{"compound": "NH₃* → NH₂* + H* on ethylbenzene-precovered Mo(110) (1.7 molecules/nm²)", "system": "1.75 nm² cell, PhEt: ethylbenzene", "method": "harmonic transition-state theory on RPBE//rev-vdW-DF2", "remark": "the search may have missed a lower arrangement of the layer; any barrier to entering the layer is left out", "log10(s_r) at 300 °C, with s_r the reactive sticking coefficient without blocking by the layer": -6.6}